amorphous InGaZnO4 of low density (4.75 g/cm³), O atom (neighbours Ga at 1.89 Å (which has 4 O), Zn at 2.00 Å (2 O), Zn at 2.13 Å (4 O), In at 2.21 Å (5 O); 2.5 Å from the defect) at an O vacancy (charge 0; the missing O was bonded to 2 In and 1 Zn; nearest metals Zn at 1.6 Å, In at 1.9 Å, In at 2.5 Å, Ga at 3.0 Å and Ga at 3.5 Å), 1 eV broadening, energy scale calibrated to ZnO's measured peak; r2SCAN with a full core hole (remark: such values missed their lab check; a learned potential made the glass); X-ray absorption onset E_onset at the O K edge (0.25 Mb criterion) 531.55 eV; normalized first moment of the O K-edge XAS spectrum over 528–548 eV 538.44 eV; location of the 1st of 3 maxima in the O K-edge absorption cross-section 533.6 eV; energy of the 2nd of 3 maxima in the oxygen K-edge X-ray absorption spectrum 538.1 eV; hν at O K-edge XAS peak 3 of 3 542.5 eV
amorphous phase of In-Ga-Zn-O with 1:4:1 cation stoichiometry, O atom (neighbours Ga at 1.85 Å (which has 4 O), Ga at 1.94 Å (4 O), In at 2.14 Å (5 O)), undefected host, quenched structure no. 6, broadening width 1 eV, energies corrected to reproduce the experimental peak in ZnO; LAK with a full core hole on r2SCAN geometries (remark: such values missed their lab check; a learned potential made the glass); X-ray absorption onset E_onset at the O K edge (0.25 Mb criterion) 532.50 eV; normalized first moment of the O K-edge XAS spectrum over 528–548 eV 538.55 eV; location of the 1st of 3 maxima in the O K-edge absorption cross-section 534.3 eV; energy of the 2nd of 3 maxima in the oxygen K-edge X-ray absorption spectrum 537.0 eV; hν at O K-edge XAS peak 3 of 3 542.2 eV